DFT results

Task: estimate the HSEsol result for tetragonal titanium gallium carbide Ti8GaC4 (I4/m).
Answer: density of states N(E) averaged over approximately E_F ± 0.4 eV 0.387 states/eV per atom

Q: What does r²SCAN+SOC give for Ba(Sr) in orthorhombic strontium magnesium palladium germanide Sr2MgPd3Ge4 (C222) (on 1 of 6 sublattice sites)?
A: The density of states N(E) averaged over approximately E_F ± 0.4 eV is 0.462 states/eV per atom.

Task: estimate the SG4 result for orthorhombic intermetallic Ag3Sn (Cmcm) (remark: doubtful).
Answer: density of states N(E) averaged over approximately E_F ± 0.4 eV 0.304 states/eV per atom

Q: What does GGA-PBEsol give for a neutral O vacancy (next to 1 Mg, 2 Rh and 1 Zn) in MgRh3Zn2O8 (R-3m) (28-atom cell)?
A: The density of states N(E) averaged over approximately E_F ± 0.4 eV is 0.550 states/eV per atom.